Calculated properties

rutile TiO2, (101) film at -0.5% biaxial strain, space group P21/c, the ideal rutile cell's axes, single domain at 0 K and fixed strain by r2SCAN+rVV10 with PBEsol's Born charges and ε∞ (remark: this method missed its lab check; undoped rutile TiO2 comes out much too soft) -> secant permittivity along the film normal between ±1 MV/cm 261, P(1 MV/cm) − P(0) along the film normal 23.02 μC/cm², volumetric energy storage density (ESD) at 1 MV/cm applied across the film thickness 10.02 J/cm³